| compound | symmetry | theory | result |
|---|---|---|---|
| tetragonal SmB₂C₂ | P4/mbm, tetragonal | r2SCAN meta-GGA | bulk elastic modulus 183 GPa |
| rhombohedral FeF₃·9H₂O | R3, rhombohedral | HSE06 hybrid DFT | magnitude of the largest Fe magnetic moment within atomic spheres 4.14 Bohr magnetons |
| tetragonal CaCsIBr₂ | I4/mcm, tetragonal | r2SCAN+rVV10 | 5p-projected electron count per Cs site in the occupied bands 6.0; centre of gravity of the occupied Cs 5p states with respect to the top of the valence band -6.63 eV; 5p-projected electron count per I site in the occupied bands 5.7; centre of gravity of the occupied I 5p states with respect to the top of the valence band -0.77 eV; 4p-projected electron count per Br site in the occupied bands 5.8; centre of gravity of the occupied Br 4p states with respect to the top of the valence band -1.14 eV |
| orthorhombic ZnLuRbS₃ | Cmcm, orthorhombic | r2SCAN+rVV10 | size of the Lu NMR quadrupolar coupling C_Q 820 MHz; frequency of the uppermost Lu NQR line 174 MHz; V_zz at the Zn nucleus -4.39 ×10²¹ V/m²; η_Q(Zn) 0.15; size of the Zn NMR quadrupolar coupling C_Q 13.0 MHz; frequency of the uppermost Zn NQR line 3.87 MHz |